compound & symmetry & system & method & remark & ionization potential (IP) [eV] & experiment \\
\hline
ordered In0.5Ga0.5Se & Cm & 2D sheet, number of layers: 2 & HSE06@PBE & - & 5.93 & - \\
AlAs & - & thin (110)-oriented layer, about 12 Å thick, with nitrogen in place of the outermost arsenic & DFT (r2SCAN) & - & 4.72 & - \\
Ge5Si & P3m1 & (11-20) surface, 8.1 Å film, hydrogen-capped & r2SCAN+rVV10 & - & 4.68 & - \\
zinc-blende GaN & F-43m & (110) surface, 4.8 Å film & PBE0@PBE & - & 6.83 & GaN (P63mc): ionisation energy = 7.5 eV (p-type; sum of electron affinity and band gap) \\
KSbO3 & R-3 & (10-11) surface, 18.2 Å thin film & PBEsol+D3 & - & 4.40 & - \\
CsRbO2 & Imm2 & (100) surface, 10.5 Å film & DFT (PBEsol) & - & 2.04 & - \\
1T-SnSe2 & P-3m1 & 2D sheet, 1-layer & PBEsol+D3(BJ) & - & 5.99 & - \\
Sn3PbO4 & - & neutral Pb vacancy (V_Pb) in a sheet, supercell of 32 atoms & r2SCAN+rVV10 & doubtful & 5.43 & - \\
ordered AlSe0.5S0.5 & R3m & 2D sheet, number of layers: 4 & PBE+D3(BJ) & doubtful & 5.52 & - \\
Na3SbS4 & I-43m & (001) surface, 10.7 Å thin film & DFT-LDA & - & 6.14 & - \\
ordered Ge0.5Si0.5O2 & C2221 & (110) surface, 15.0 Å thin film & HSE06@PBE & - & 9.65 & - \\
Sr2HfSnO6 & I4/m & (100) surface, 8.7 Å thin film & DFT (PBE) & - & 5.93 & - \\
Rb2CaH4 & - & thin (001)-oriented layer, about 15 Å thick, with chlorine in place of the outermost hydrogen & hybrid DFT (HSE06) & - & 5.90 & - \\
Ga2BiSbTe6 & - & 2D sheet & DFT (PBE) & doubtful & 5.12 & - \\
Ti2N2O & Cc & (010) surface, 5.1 Å film & DFT (PBEsol) & - & 5.96 & - \\
NaCl-type SrS & - & (110) surface, 10.7 Å thin film & DFT (PBE) & - & 4.03 & - \\
antifluorite Mg2Ge & Fm-3m & (111) surface, 3.7 Å thin film & DFT (r2SCAN) & - & 3.59 & - \\
HgZnSeTe & R3m & (11-20) surface, 4.3 Å film & DFT (PBEsol) & - & 5.38 & - \\
In3Se2S & Cm & 2D sheet, 1-layer & PBE+D4 & - & 6.09 & - \\
NaHFCl & R3m & (11-20) surface, 8.1 Å thin film & DFT (r2SCAN) & - & 7.52 & - \\
ZnSiN2 & P3m1 & (11-20) surface, 9.1 Å thin film & PBEsol+D3(BJ) & - & 5.17 & - \\
zinc-blende InSb & F-43m & (110) surface, 6.9 Å film & hybrid DFT (HSE06) & - & 4.97 & ionisation energy = 4.77 eV (single crystal, (110) face, photoelectric threshold) \\
CdSb & Pbca & (010) surface, 8.3 Å thin film & vdW-DF-cx & - & 4.38 & - \\
tetragonal HfO2 & - & (100) surface, 7.2 Å thin film & revPBE & - & 5.66 & - \\